{"formula": "Ta5Ga2Sn", "sg": "Fmmm", "case": "(001) surface", "xc": "the study of adsorption in HSE06 (starting from r²SCAN's structures)", "hydrogen adsorption energy calculated with the HSE06 hybrid functional [eV]": -1.15, "adsorption energy E_ads of OH calculated with the HSE06 hybrid functional [eV]": -1.893, "HSE06 adsorption energy of H relative to that of OH [eV]": 0.74}
{"formula": "Cu5Au6In", "sg": "No. 10", "xc": "r2SCAN", "formation enthalpy [eV atom⁻¹]": -0.07}